Computed values

According to a collision-limit estimate on r²SCAN-D4//PBE0-D3(BJ), the gas-phase reaction AlH2Et → AlHEt + H (remark: not checked against measurements) has a log10 of an upper bound on the high-pressure rate constant in s⁻¹ (200 °C) of -20.6, a log10 of an upper bound on the high-pressure rate constant in s⁻¹ (300 °C) of -14.1 and a log10 of an upper bound on the high-pressure rate constant in s⁻¹ (400 °C) of -9.5.
At the a collision-limit estimate on ωB97M-V//PBE0-D3(BJ) level, the gas-phase reaction GeCl3(OCH2CF3) → GeCl3 + OCH2CF3 (remark: not checked against measurements) shows a log10 of an upper bound on the high-pressure rate constant in s⁻¹ (200 °C) of -18.6, a log10 of an upper bound on the high-pressure rate constant in s⁻¹ (300 °C) of -11.8 and a log10 of an upper bound on the high-pressure rate constant in s⁻¹ (400 °C) of -7.1.
At the a collision-limit estimate on PBE0-D3(BJ) level, the gas-phase reaction Zn(iPr)2 → Zn(iPr) + iPr (remark: not checked against measurements) shows a log10 of an upper bound on the high-pressure rate constant in s⁻¹ (200 °C) of -5.6, a log10 of an upper bound on the high-pressure rate constant in s⁻¹ (300 °C) of -1.2 and a log10 of an upper bound on the high-pressure rate constant in s⁻¹ (400 °C) of 2.0.
At the a collision-limit estimate on PBE0-D3(BJ) level, the gas-phase reaction CrCp(CO)2(NO) → CrCp(CO)(NO) + CO (remark: not checked against measurements; a ground state's spin is unsure) shows a log10 of an upper bound on the high-pressure rate constant in s⁻¹ (200 °C) of 2.7, a log10 of an upper bound on the high-pressure rate constant in s⁻¹ (300 °C) of 5.5 and a log10 of an upper bound on the high-pressure rate constant in s⁻¹ (400 °C) of 7.5.
At the a collision-limit estimate on ωB97M(2)//PBE0-D3(BJ) level, the gas-phase reaction Co(guan)2 → Co(guan) + guan (guan: N,N'-diisopropyl-2-dimethylamidoguanidinato) (remark: not checked against measurements; a ground state's spin is unsure) shows a log10 of an upper bound on the high-pressure rate constant in s⁻¹ (200 °C) of -22.9, a log10 of an upper bound on the high-pressure rate constant in s⁻¹ (300 °C) of -15.1 and a log10 of an upper bound on the high-pressure rate constant in s⁻¹ (400 °C) of -9.6.
At the a collision-limit estimate on ωB97M(2)//PBE0-D3(BJ) level, the gas-phase reaction Co(CO)2(NO)(thf) → Co(CO)2(NO) + THF (thf: tetrahydrofuran) (remark: not checked against measurements) shows a log10 of an upper bound on the high-pressure rate constant in s⁻¹ (200 °C) of 8.6, a log10 of an upper bound on the high-pressure rate constant in s⁻¹ (300 °C) of 10.4 and a log10 of an upper bound on the high-pressure rate constant in s⁻¹ (400 °C) of 11.6.
According to a collision-limit estimate on ωB97M-V//PBE0-D3(BJ), the gas-phase reaction CuBr → Cu + Br (remark: not checked against measurements) has a log10 of an upper bound on the high-pressure rate constant in s⁻¹ (200 °C) of -20.7, a log10 of an upper bound on the high-pressure rate constant in s⁻¹ (300 °C) of -14.5 and a log10 of an upper bound on the high-pressure rate constant in s⁻¹ (400 °C) of -10.2.
At the a collision-limit estimate on CCSD(T)//PBE0-D3(BJ) level, the gas-phase reaction Ga(NHtBu)3 → Ga(NHtBu)2 + NHtBu (remark: not checked against measurements) shows a log10 of an upper bound on the high-pressure rate constant in s⁻¹ (200 °C) of -17.9, a log10 of an upper bound on the high-pressure rate constant in s⁻¹ (300 °C) of -11.1 and a log10 of an upper bound on the high-pressure rate constant in s⁻¹ (400 °C) of -6.3.